First-principles data

## reaction Ni(dmap)* + H* → Ni* + Hdmap* on Ni-terminated δ-Ni2Si(100) (axes b < a < c), Hdmap: 1-dimethylamino-2-propanol, dmap: 1-dimethylamino-2-propoxide
rev-vdW-DF2 results
remark: the saddle is only one stage's, and another may be higher; DFT didn't follow the whole path
TS Ni···N distance (bond cleavage): 2.06 Å
O-H bond length in the transition state (forming bond): 1.57 Å
imaginary frequency of the transition state (magnitude, rigid slab): 669 cm-1
net atomic Bader charges summed over the adsorbate in the transition state: -0.32 e
ΔZPE‡ (forward): -0.06 eV